| compound | space group | system | theory | result |
|---|---|---|---|---|
| TiFeIrZn | I-4m2 | - | r²SCAN | first-neighbor distance r(Fe–Zn) 2.62 Å; first-neighbor distance r(Ti–Fe) 2.62 Å; first-neighbor distance r(Ti–Ir) 2.62 Å |
| C6H2BrF3 | Pc | - | r2SCAN+rVV10 | electron density-of-states effective mass 8.7 m_e; NC (300 K) 6.4e+20 per cm³; spacing of the two lowest CBs 0.00 eV; effective hole mass 5.7 m_e; valence-band density-of-states effective mass 7.7 m_e; hole effective density of states (Nv) at room temperature 5.3e+20 per cm³ |
| tetragonal ScVRu₂ | P4/mmm | 99Ru nuclear gamma resonance (NGR) spectrum | r²SCAN | Ru isomer shift δ (vs. Ru metal) -0.01 mm/s; nuclear quadrupole coupling constant of ruthenium 0.21 mm/s; zz component of the Ru electric-field-gradient tensor in its principal axis system 2.68 ×10²¹ V/m²; EFG asymmetry parameter η at the Ru site 0.53 |
| tetragonal Sc₃CuAu₂ | P4/mmm | - | r²SCAN | Sc-3d N(EF) per eV per Sc atom 0.74; Cu-3d N(EF) per eV per Cu atom 0.10; Au-5d N(EF) per eV per Au atom 0.089 |
| tetragonal Ti₄SnSb₂ | I4̄2d | - | r²SCAN | net magnetic moment μ 0.00 μ_B/atom |
| monoclinic C₁₆H₁₃ClO₂ | P2₁ | - | HSE | theoretical minimum direct band gap 3.16 eV; bandgap calculated with spin–orbit coupling (SOC) 2.88 eV |
| Co2TaAl | Fm-3m | - | r²SCAN | unscreened plasma energy of the conduction electrons 3.25 eV; opaque-surface solar absorptance α_sol 54 %; luminous transmittance T_lum for a 10 nm thin film 20 %; average interband contribution to Im(ε) in the 800–2500 nm range 13 |
| tetragonal Ca₅Cu₂Zn | I4/mcm | - | r²SCAN | absorption cross section per particle volume (C_abs/V) for a small sphere immersed in water, 400 to 700 nm 49 μm²/μm³; absorption cross section per particle volume (C_abs/V) for a small sphere immersed in water, 700 to 1350 nm 4.7 μm²/μm³ |
| tetragonal Y₂RuInC | P4/mmm | 99Ru nuclear gamma resonance (NGR) spectrum | r²SCAN | Ru isomer shift δ (vs. Ru metal) -0.16 mm/s; nuclear quadrupole coupling constant of ruthenium -1.62 mm/s; zz component of the Ru electric-field-gradient tensor in its principal axis system -20.9 ×10²¹ V/m²; EFG asymmetry parameter η at the Ru site 0.00 |
| monoclinic Sr₂AlH₇ | C2/c | - | r²SCAN | electronic band gap at the r2SCAN level without SOC 3.59 eV |
| orthorhombic K₂AuAs | Cmcm | - | r2SCAN+SOC | spin-orbit-induced spin splitting in the valence band 0.00 meV; valence-band spin-splitting coefficient α 0.00 eV Å; conduction-band spin splitting 0.00 meV; spin-splitting strength α in the conduction band 0.00 eV Å |
| orthorhombic Li₂US₄ | Imma | - | r²SCAN | electron effective mass along b 2.9 m_e; effective mass of electrons along the crystallographic a axis 46 m_e |
| hexagonal LaPtAs | P6₃/mmc | - | r²SCAN | Fermi-level density of states g(EF) in the presence of SOC 0.20 per eV per atom |
| monoclinic KTl₅Br₆ | C2/m | - | r2SCAN+rVV10 | occupied Br 4p band centre relative to the VBM -1.86 eV |
| cubic Mg₅Pt₁₀Si₁₆ | F4̄3m | - | r²SCAN | ε2 at 3 eV excluding the intraband (Drude) term 21; ε2 at 5 eV excluding the intraband (Drude) term 10 |
| CaAgIrF6 | P-31c | - | r²SCAN | E(VB) − E(VB−1) 0.00 eV |
| rhombohedral Li₄ScNp₃S₈ | R3̄m | - | r²SCAN | zz component of the Sc electric-field-gradient tensor in its principal axis system -0.01 ×10²¹ V/m² |
| rhombohedral Ni₂PdTiO₆ | R3 | - | r2SCAN+U | theoretical bandgap 1.17 eV |
| monoclinic KNbOI₄ | C2 | - | r2SCAN+SOC | Eg (r2SCAN+SOC) 0.85 eV |
| Ca2IrPd3Ga4 | P-4m2 | - | r²SCAN | n(Ir 5d) per atom summed over filled states 8.2; mean energy of the filled iridium 5d states measured from the Fermi level -2.61 eV; n(Pd 4d) per atom summed over filled states 9.3; mean energy of the filled palladium 4d states measured from the Fermi level -3.63 eV; n(Ga 4s) per atom summed over filled states 1.3; mean energy of the filled gallium 4s states measured from the Fermi level -6.70 eV |
| trigonal Eu₂TeI₂ | P3̄m1 | - | r2SCAN+rVV10 | theoretical minimum direct band gap 0.36 eV; bandgap calculated with spin–orbit coupling (SOC) 0.09 eV |
| FePaV2O8 | Cm | - | r2SCAN+U | electron density-of-states effective mass 5.4 m_e; NC (300 K) 3.2e+20 per cm³; energy offset of the next same-spin conduction band 0.00 eV; opposite-spin CB edge relative to the overall CB minimum 0.09 eV; effective hole mass 4.4 m_e; valence-band density-of-states effective mass 4.4 m_e |
| MnIr4Al3 | I4/mmm | - | r²SCAN | average QTAIM charge of Mn 0.97 e; average QTAIM charge of Ir -1.94 e; average QTAIM charge of Al 2.26 e |
| tetragonal Ce₂Ti₂O₅Se₂ | I4/mmm | - | r²SCAN | net magnetic moment μ 0.16 μ_B/atom |
| cubic La₁₂Co₆In | Im3̄ | - | r²SCAN | volume per atom 27.9 Å3/atom |
| Rh4Zn3As | P4/mmm | - | r²SCAN | n(As 4p) per atom summed over filled states 3.5; mean energy of the filled arsenic 4p states measured from the Fermi level -5.74 eV |
| orthorhombic SrAg₅Zn₇ | Imm2 | - | r²SCAN | Drude plasma energy ħΩ_p 5.89 eV; r.m.s. Fermi speed 7.60 ×10⁵ m/s; resistivity–mean free path product (ρλ) 11.8 ×10⁻¹⁶ Ω m²; plasma frequency along the direction where it is lowest 5.70 eV; plasma frequency along the direction where it is highest 5.99 eV; resistivity–mean free path product along the best axis 11.5 ×10⁻¹⁶ Ω m² |
| monoclinic ordered ZnIn₁.₅Ga₃.₅ | P2/m | - | r²SCAN | absorption cross section per particle volume (C_abs/V) for a small sphere immersed in water, 400 to 700 nm 5.4 μm²/μm³; absorption cross section per particle volume (C_abs/V) for a small sphere immersed in water, 700 to 1350 nm 1.3 μm²/μm³ |
| triclinic C₂₄H₃₄Cl₂N₄NiO₄P₂S₄ | P1̄ | - | r2SCAN+rVV10 | volume per atom 10.7 Å3/atom |
| tetragonal La₂Pd₄AgZn₃ | P4̄m2 | - | r²SCAN | lightness in the CIE L*a*b* color space 77; colour parameter a* 6; CIELAB yellow-blue coordinate b* 4; C*ab 7 |
| Sr2NiIrGa4 | Amm2 | - | r²SCAN | Sr-4d N(EF) per eV per Sr atom 0.38; Ni-3d N(EF) per eV per Ni atom 0.41; Ir-5d N(EF) per eV per Ir atom 0.50; Ga-4s N(EF) per eV per Ga atom 0.043; Ga-4p N(EF) per eV per Ga atom 0.38 |
| Na2MgHfS4 | P2/m | - | r2SCAN shifted to the HSE06 gap | long-wavelength index of refraction 2.32; high-frequency relative permittivity 5.40; RI at 589 nm 2.49; optical birefringence (λ → ∞) 0.167; optical anisotropy Δn (589 nm) 0.298; E_onset (direct absorption, α = 1/μm) 2.32 eV |